We ran DFT-LDA on WAs (I41md) and found that its volume is 16 A^3/atom.